DFT results

As2 C3 Zr5 (011̄8) surface (space group #166)
functional: DFT-r2SCAN
E_surf: 1.78 J/m²